{"compound": "Ba3O2S", "space_group": "P-3m1", "system": "(10-12) surface, Ba-terminated, with O beneath", "method": "r2SCAN", "offset of occupied surface levels above the VB edge [eV]": 0.35, "half the trace of the surface stress tensor (tensile positive) [N/m]": 1.1}
{"compound": "ferroelectric orthorhombic zirconium dioxide", "system": "Zr vacancy", "method": "r2SCAN with HSE06 band edges", "remark": "further charges may be stable", "number of unpaired electrons per defect of charge +2": 0.00, "number of unpaired electrons per defect of charge +1": 1, "number of unpaired electrons per defect of charge -1": 1, "number of unpaired electrons per defect of charge -2": 0.00, "number of unpaired electrons per defect of charge -4": 0.00}
{"compound": "Sc3Rh4Zn", "space_group": "R-3m", "system": "(0001) surface, ending in Rh over Sc", "method": "r2SCAN", "workfunction [eV]": 4.05}
{"compound": "silicon (Si)", "system": "defect pair of an In substitutional and an interstitial Ni atom", "method": "HSE06", "binding energy of the complex (positive = bound) for (In_Si-Ni_i)• formed from In_Si× + Ni_i× + h⁺ [eV]": 0.74, "binding energy of the complex (positive = bound) for (In_Si-Ni_i)× formed from In_Si× + Ni_i× [eV]": 0.62, "binding energy of the complex (positive = bound) for (In_Si-Ni_i)′ formed from In_Si′ + Ni_i× [eV]": 0.10}
{"compound": "cubic indium(III) oxide", "system": "defect pair of a Mo-for-In substitution and an interstitial F atom", "method": "HSE06", "remark": "Mo_In–F_i(+2) is lower with its parts further apart; F_i can rearrange into a lower defect", "binding energy of the complex (positive = bound) for Fermi level in the middle of the gap [eV]": 1.18}
{"compound": "Tb2SiCl2", "space_group": "P-3m1", "system": "Tb vacancy, optimal growth conditions for forming the defect", "method": "r2SCAN+rVV10 with HSE06 band edges", "defect formation enthalpy with the Fermi energy at midgap [eV]": 3.68}
{"compound": "thulium nickel borocarbide (TmNi2B2C)", "space_group": "I4/mmm", "system": "(001) surface, TmC-terminated, with B beneath", "method": "r2SCAN", "workfunction [eV]": 3.19}
{"compound": "ScRh2Si2", "space_group": "I4/mmm", "system": "(101) surface, terminated by a half layer of Sc, with Rh beneath", "method": "r2SCAN", "workfunction [eV]": 3.89}
{"compound": "Zr2TiPd4As4", "space_group": "Pm", "system": "(100) surface, terminated by a half layer of Ti, with Pd beneath", "method": "r2SCAN", "average surface energy [J/m²]": 1.09, "mean surface stress (fxx + fyy)/2 (tension positive) [N/m]": -0.7}
{"compound": "Ge3SeS2", "space_group": "P2_1/m", "system": "Tb-for-Ge substitution, atomic position 2e: 0.12, 0.25, 0.15", "method": "HSE06", "remark": "further charges may be stable; 4f levels left out", "(1+/1-) defect level above the top of the valence band [eV]": 0.84, "(1+/1-) defect level below the bottom of the conduction band [eV]": 0.06}
{"compound": "LaCoB", "space_group": "P4/nmm", "method": "r2SCAN+rVV10", "E_exf [meV/Å^2]": 75.6, "E_exf [meV per atom]": 161, "Fermi-level DOS of the isolated layer [per eV per atom]": 0.69, "work function of the layer [eV]": 3.20, "net moment μ_net of the free-standing layer [μB per formula unit]": 0.48}
{"compound": "Be2Sn2As3P", "space_group": "C2", "system": "C on As's site, site 4c at 0.25 0.74 0.7", "method": "HSE06", "(0/1-) defect level above the top of the valence band [eV]": 0.03, "(0/1-) defect level below the bottom of the conduction band [eV]": 1.33}
{"compound": "Cu2In2O5", "space_group": "Pna2_1", "method": "r2SCAN", "net magnetization [Bohr magnetons per atom]": 0.00}
{"compound": "In0.867Sc0.133N", "space_group": "P6_3mc", "system": "random alloy", "method": "r2SCAN", "ΔH_mix [meV per atom]": 27.3, "mixing enthalpy interaction parameter [eV per shared site]": 0.473, "mass per unit volume [g/cm³]": 6.43, "relative volume deviation from Vegard's law [%]": 0.6}
{"compound": "zinc-blende magnesium selenide", "space_group": "F-43m", "system": "Cu-for-Mg substitution", "method": "r2SCAN+rVV10 with HSE06 band edges", "(1+/0) defect level above the top of the valence band [eV]": 0.48, "(1+/0) defect level below the bottom of the conduction band [eV]": 3.18, "(0/1-) defect level above the top of the valence band [eV]": 1.65, "(0/1-) defect level below the bottom of the conduction band [eV]": 2.02}
{"compound": "Mg3V2Al18", "space_group": "Fd-3m", "system": "(110) surface, terminated by 1.5 Al (out of 5 Al), with a half layer of MgV, 2 Al, 3.5 Al (out of 5 Al) and Mg2VAl4 beneath", "method": "r2SCAN", "workfunction [eV]": 4.28}